DFT results

r²SCAN gives Li$_2$NbVSe$_4$ [P-6m2, no. 187] (remark: doubtful: the gap is so narrow that the bands may be inverted) an average electron effective mass of 0.96 m_e.

GGA-PBEsol predicts that Mn$_2$GeSe$_4$ [I-42m, no. 121] (ε_[001] = -1.6%, uniaxial) has an average electron effective mass of 0.85 m_e.

HSE predicts that Sr$_2$CdBi$_2$ [Cmc2$_1$, no. 36] has an average electron effective mass of 0.05 m_e.

rMS-RPBEl gives Mg2CdI6 [C2/m] an average electron effective mass of 1.00 m_e.

HSE predicts that SrCaPt2O6 [C2/m] has an average electron effective mass of 1.05 m_e.

r²SCAN predicts that dilithium cyanamide (Li$_2$CN$_2$) [I4/mmm, no. 139] ((001)-plane biaxial strain: +1%) has an average electron effective mass of 0.75 m_e.

HSEsol gives C28H24N2O4S4 [P-1] (at 0.5 GPa) (remark: doubtful) an average electron effective mass of 1.89 m_e.

r²SCAN+SOC predicts that SnSiO$_3$ [R3m, no. 160] has an average electron effective mass of 0.33 m_e.